Calculations on the (110) surface plane of Pt₃Ni₂Au (P4/mmm) (5.8 Å slab) with LDA yield a N(E) within ~0.2 eV of EF of 1.726 states/eV per atom, a spin polarization near the Fermi level of -38.57 % and a maximum local spin moment of 0.793 μ_B.